| Formula | Theory | Semilocal ionisation potential IP = E$_{vac}$ − E$_V$ [eV] | Semilocal EA [eV] |
|---|---|---|---|
| monoclinic copper germanium sulfide(010) surface | r²SCAN+rVV10 | 5.21 | 4.52 |